First-principles data

CsInBiH (space group P3m1, No. 156), (11-20) face, 9.5 Å thick by LAK => ionization potential 3.68 eV
BaMgO2 (space group Pnma, No. 62), (010) face, 8.7 Å thick by DFT-PBEsol => ionization potential 3.73 eV
Cu2GeS3 (space group Imm2, No. 44), (010) face, 22.1 Å thick by DFT-HSE06 => ionization potential 5.30 eV
Al2Ge2O7 (space group C2/c), (001) surface, 13.7 Å film by DFT (LDA) => ionization potential 8.12 eV
CsRbH2Cl4 (space group I422, No. 97), (100) face, 3.6 Å thick by DFT-r2SCAN => ionization potential 7.20 eV
LiCl2 (space group P-1, No. 2), (100) face, 14.0 Å thick by DFT-PBEsol => ionization potential 6.98 eV
Ba2PbF6 (space group Immm, No. 71), (001) face, 6.4 Å thick by PBEsol+D3(BJ) => ionization potential 5.27 eV
ordered PtS0.75Se1.25, nanosheet by r2SCAN+rVV10 (remark: doubtful) => ionization potential 5.90 eV
NaSO4 (space group P-1, No. 2), (001) face, 11.5 Å thick by DFT-r2SCAN => ionization potential 7.67 eV
ZrS2Br2, sheet by WC => ionization potential 6.15 eV
In2SeS (space group P63mc), sheet, 4 layers by DFT (LDA) => ionization potential 5.65 eV
AuBiO2, slab cut parallel to the (001) plane, about 12 Å thick, orientation given in the ordered crystal's axes, with antimony in place of the outermost bismuth by DFT-r2SCAN => ionization potential 5.39 eV
CaHgI2 (space group R-3m, No. 166), (11-20) face, 19.7 Å thick by DFT-r2SCAN => ionization potential 5.69 eV
AsP5 (space group Cm, No. 8), nanosheet, 3-layer slab by DFT (LDA) (remark: doubtful) => ionization potential 5.06 eV
ordered Cs0.2Rb0.8I (space group Immm, No. 71), (100) face, 7.8 Å thick by DFT-r2SCAN => ionization potential 5.28 eV
InGaSSe2 (space group R3m, No. 160), nanosheet, 1L nanosheet by r2SCAN+D3(BJ) (remark: doubtful) => ionization potential 4.92 eV